{"formula": "InGaZnO4 (amorphous)", "case": "O atom (bonded to 1 Ga and 2 Zn; 2.11 Å from the defect) at interstitial H (charge +1; as a hydroxyl; nearest metals Zn at 2.5 Å, Zn at 2.5 Å, In at 2.6 Å, Zn at 2.7 Å and Ga at 3.1 Å)", "xc": "LAK on r²SCAN geometries", "remark": "such values missed their lab check; a learned potential made the glass; includes a lasting rearrangement of the glass; the sign means little, as η is near 1", "C_Q (e²qQ/h) of ¹⁷O [MHz]": -3.34}